Simulation summary

Crystal, System, Method, Remark, ⁹¹Zr anisotropic hyperfine coupling constant b (A∥ = a + 2b) [MHz]
monoclinic O2Zr, "interstitial N atom, charge -2, spin 1/2, about C1 symmetry, nucleus: Zr with 7 O at 2.10 to 2.44 Å and 1 N at 2.17 Å, 2.17 Å from the atom with the most spin", DD-PBE0 on HSE06 geometries, this charge is never the stable one; the isotropic part lacks core polarization, -1.61